Computed values

interstitial H near the interface of amorphous HfO2 on amorphous Al2O3, 4.5 Å into the amorphous HfO2 from interface 2, bonded to 1 O at charge +1, bonded to 2 Hf at charge -1 by TASK (remark: one site in one model; not converged with the cell's size; the same calculation in HSE06 missed its lab check) → trap energy E_T − E_V for the +1/-1 transition, with respect to the a-HfO2 valence band 2.78 eV
atomic Cl on adsorbate-free rutile GeO2(110), coverage 0.93 per nm² by r2SCAN+rVV10 → adsorbate charge state from Bader charge analysis (net charge, electron gain negative) -0.26 e, ΔE_vac on adsorption -0.10 eV, adsorbate magnetic moment, Hirshfeld spin analysis, magnitude 0.46 μB
TiN(111) with a complete O monolayer at the would-be N positions and 1/3 ML of H bound to O, Cl atom (bonded to Mo; one of 2 alike) of intact adsorbed MoOCl4, coverage 1.08 per nm² by r2SCAN ΔSCF on r2SCAN+rVV10 geometries (remark: not checked against measurements; an idealized termination; a bond of the surface opens) → initial-state contribution to the Cl 2p3/2 core-level shift relative to Cl bonded to Mo in gas-phase MoOCl4, with the work function of the adsorbate-free surface added -2.78 eV
amorphous SiO2 with 4.1 OH per nm², reaction Si(OH)(OtBu)3 → C12H27O4Si* + H* (by O-H scission, opening one of the surface's Si-O bonds; Si(OH)(OtBu)3 = tris(tert-butoxy)(hydroxy)silane), 1.45 nm² cell by rev-vdW-DF2//r2SCAN+rVV10 (remark: r2SCAN+rVV10 missed its lab check on barriers; one patch of a glass that a learned potential made; the slab has a lower form) → reaction barrier from the adsorbed state 1.26 eV, apparent barrier (transition state vs. separated reactants) -0.18 eV
Si-N bond scission by aqueous HF in Si(NH2)2(OH)-N(SiH3)2 (a model cluster for Si3N4), 3 further explicit waters, etchant at 1 mol/L, associative path by r2SCAN-D4/SMD//B3LYP-D4 (remark: this method missed its lab check; in ωB97M-V/SMD it lies below a neighboring minimum, so is no barrier from that side) → G(TS4) − G(separated reactants) for H transfer at 25 °C -5.9 kJ/mol
amorphous oxide with a metal composition of In:Ga:Zn = 1:3:6, H atom (of a hydroxyl; nearest O at 0.966 and 2.18 Å; its O has Zn at 2.08 Å (which has 5 O), Zn at 2.15 Å (5 O), In at 2.32 Å (6 O)) at interstitial H (charge +1; as a hydroxyl; nearest metals Zn at 2.5 Å, Zn at 2.5 Å, Zn at 2.5 Å, In at 2.6 Å and Zn at 3.1 Å) by r2SCAN meta-GGA (remark: such values missed their lab check, which had only other elements; a learned potential made the glass) → ²H quadrupole coupling constant C_Q 0.304 MHz, quadrupolar asymmetry parameter η_Q 0.03
5-layer stack of WS2 in AbA BcB CaC AcA CaC stacking, sites lettered from the bottom, anions in capitals by r2SCAN+rVV10 (remark: not checked against measurements) → computed energy gap 1.24 eV
gaseous Al(NMe2)3, name: tris(dimethylamido)aluminium by ωB97M-V without VV10//ωB97X-D3(BJ) (remark: not checked against measurements) → mean static electronic polarizability ⟨α⟩ 19.2 Å³